Computed values

Calculations on CoCr (P$\bar{6}$m2, no. 187) with mBEEF yield a density of states within about 0.2 eV of the Fermi energy of 1.203 states/eV per atom, an average v$_F$ of 3.153 10⁵ m/s and an E − E(P4/mmm) of 125.1 meV/atom.
Calculations on NiPtHf$_2$Ge$_2$ (R3m, no. 160) with r²SCAN yield a calculated smallest direct gap of 1.472 eV.
With PBEsol, we obtain for Y$_4$CPb$_2$ (I4/mmm, no. 139) a bulk modulus K of 69 GPa.
With HSE06, we obtain for Ta$_2$GaScO$_8$ (Cm, no. 8) a density ρ of 6.399 g/cm³, a mean nearest-neighbor separation of 1.912 Å, a lattice parameter a of 12.68 Å, a cell length b of 3.851 Å, a cell parameter along the c axis of 6.732 Å and an interaxial angle β in the conventional cell of 107.3 degrees.
With r²SCAN, we obtain for CuAg$_7$ (Fm$\bar{3}$m, no. 225) a volume per atom of 17 A^3/atom.
Calculations on Al$_3$Ru$_4$Nb (I4$_1$/amd, no. 141) with r2SCAN-L (remark: doubtful: it includes the strain energy of another functional's geometry) yield a total energy with respect to the P4/mmm-ordered phase of 4.173 meV/atom.
With PBEsol, we obtain for Sn3CdS4 (Pm-3m) a density ρ of 5.471 g/cm³, a mean nearest-neighbor separation of 2.829 Å, a lattice parameter a of 5.658 Å and an avg. NN distance at the Cd site (6 neighbors) of 2.829 Å.
Calculations on InSc$_2$ (I4/mmm, no. 139) with PBEsol yield an E$_f$ of -0.4 eV per atom.